Calculated properties

OH-terminated monoclinic ZrO2(-111) (4.5 bridging OH nm⁻²), band of the rock of CH3 bonded to Si (the higher in wavenumber of 2 such; 3 modes per cell) at the reacting site after the step O-H* + SiMe3(NMe2) → O-SiMe3* + HNMe2, 1.3 nm² cell by rev-vdW-DF2 (remark: such values missed their lab check in r2SCAN+rVV10; the product may have lower forms) -> intensity-weighted band centre (harmonic) 837 1/cm
amorphous gallium-zinc oxide (2:1 Ga:Zn), O atom (bonded to 1 Ga and 2 Zn; 3.57 Å from the defect) at interstitial H (charge -1; as a hydroxyl; nearest metals Ga at 2.5 Å, Ga at 2.7 Å, Ga at 3.1 Å, Ga at 3.3 Å and Ga at 3.3 Å) by HSE06 on r2SCAN geometries (remark: such values missed their lab check; a learned potential made the glass; metals trap two of the electrons; includes a lasting rearrangement of the glass) -> ¹⁷O NMR quadrupolar coupling parameter C_Q 5.51 MHz
clean C54-TiSi2(001), C atom (in C9H24N3Ti; bonded to 3 H and N; C-N 1.47 Å; one of 2 alike) of reacted Ti(NEtMe)4 (split into C9H24N3Ti (on Si and Ti) and C3H8N (on Ti)), coverage 0.64 per nm² by r2SCAN+rVV10 (remark: the thin slab distorts; the surface is metastable, as it has a lower form; other products may be lower) -> shortest C–H bond length 1.09 angstrom, distance from C to its farthest bonded H neighbor 1.10 angstrom, z − z(top heavy atom of the adsorbate-free surface) 2.6 angstrom
bare GaN(10-10), ordered monolayer of the thiol C6H5F9S (R-SH → RS* + H*, R = 1H,1H,2H,2H-perfluorohexyl, H* on a surface anion), 2.03 molecules per nm², 1 per cell by BEEF-vdW on rev-vdW-DF2 geometries (remark: not checked against measurements) -> per-molecule reaction energy ΔEr (from the uncoated surface and gaseous reactant, ΔEr < 0 favorable) -2.99 eV